Calculated properties

Within r2SCAN meta-GGA, Sr₂SnS₄ (Ama2) is found to have a calculated E_gap of 3.05 eV.
Mg4CdS5 (P3m1) was studied in HSE06 hybrid DFT, where its calculated E_gap equals 3.25 eV.
Within r2SCAN meta-GGA, LaMnN₂ (Pmmn) is found to have a calculated E_gap of 0.48 eV.
AlTe (P6₃/mmc) was studied in HSE06 hybrid DFT, where its calculated E_gap equals 1.47 eV.
Within an optimally tuned hybrid with spin-orbit coupling, Zn3SeS2 (Cc) is found to have a calculated E_gap of 3.52 eV.
Within r2SCANh, Sn₂Nb₂O₇ (C2/m) is found to have a calculated E_gap of 2.53 eV. In experiments on Sn2Nb2O7 (pyrochlore, Fd-3m), the band gap is 2.4 eV.
CaZrTi2O7 (P-1) was studied in HSE06 hybrid DFT, where its calculated E_gap equals 4.72 eV.
orthorhombic ZnSb (Pbca) was studied in r2SCAN meta-GGA, where its calculated E_gap equals 0.36 eV. When it is measured, the band gap is 0.5 eV (orthorhombic, indirect).
MgTiN2 (Pnma) was studied in HSE06 hybrid DFT, where its calculated E_gap equals 1.65 eV.
Sc₂NbB₆ (P6/mmm) was studied in r2SCAN meta-GGA, where its calculated E_gap equals 0.00 eV.
Within HSE06 hybrid DFT, CuInSnSe₄ (I4̄) is found to have a calculated E_gap of 1.43 eV. When CuInSnSe4 (tetragonal) is measured, the band gap is 0.71 eV.
Within GW (G0W0 from r2SCAN), La₂S₃ (Pnma) (start: r²SCAN) is found to have a calculated E_gap of 2.06 eV. Experimentally, La2S3 (phase not stated) has a band gap of 3.0 eV.
Within HSE06 hybrid DFT, HfGeO₄ (I4₁/a) is found to have a calculated E_gap of 6.22 eV.
Ga₂V₃O₈ (Cmce) was studied in HSE06 hybrid DFT, where its calculated E_gap equals 0.96 eV.
CuAu-ordered GaSb₀.₅As₀.₅ (P4̄m2) was studied in HSE06 hybrid DFT, where its calculated E_gap equals 0.56 eV. Experiment gives GaSb0.5As0.5 (alloy, F-43m) a band gap of 0.81 eV.
Within r2SCANh, Ca₁₂Bi₇ScGe₁₂O₄₈ (R3̄) is found to have a calculated E_gap of 4.04 eV.
Mg16HfSn15O48 (R3) was studied in r2SCANh, where its calculated E_gap equals 4.56 eV.
MgCd2ZnTe4 (I-42m) (no spin) was studied in r2SCAN+rVV10, where its calculated E_gap equals 1.75 eV.
Ta₄Mo₃Ir (Pmmm) was studied in r2SCAN meta-GGA, where its calculated E_gap equals 0.00 eV.
CaTh₃N₄ (P6₃/mmc) (NM calculation) was studied in r2SCAN meta-GGA, where its calculated E_gap equals 0.00 eV.
Zr₁₅SiO₃₂ (P1) was studied in HSE06 hybrid DFT, where its calculated E_gap equals 5.44 eV.
Ba₁₆Zr₁₂Ti₃SiO₄₈ (I4mm) was studied in r2SCANh, where its calculated E_gap equals 3.91 eV.
Within r2SCAN+rVV10, Hg24Cd7MnSe32 (Cm) is found to have a calculated E_gap of 0.00 eV.
ZnIn₂SnO₆ (Ibca) was studied in G0W0 with spin-orbit coupling, where its calculated E_gap equals 2.98 eV.
Within HSE06 hybrid DFT, beta-VTeO₄ is found to have a calculated E_gap of 3.62 eV.
AgCuIn₂Sn₂S₈ (Imm2) was studied in DD-r2SCANH with spin-orbit coupling, where its calculated E_gap equals 1.45 eV.
Within DD-r2SCANH with spin-orbit coupling, Sr₃AlSb₃ (Cmce) is found to have a calculated E_gap of 1.08 eV. Measurements on it find a band gap of 0.7 eV.
ordered ZnSe₀.₇₅S₀.₂₅ (I4̄2m) was studied in HSE06 hybrid DFT, where its calculated E_gap equals 2.67 eV.
Y₃TaPt₁₂ (P4/mmm) was studied in r2SCAN meta-GGA, where its calculated E_gap equals 0.00 eV.
Within optB86b-vdW, Sn₂SeBr₂ (R3̄m) is found to have a calculated E_gap of 0.78 eV.
Within G0W0 with spin-orbit coupling, pyroxene-type BiGaO₃ is found to have a calculated E_gap of 3.30 eV.
Within DFT (PBEsol), Ba₂PdGe₃ (Fmmm) is found to have a calculated E_gap of 0.00 eV.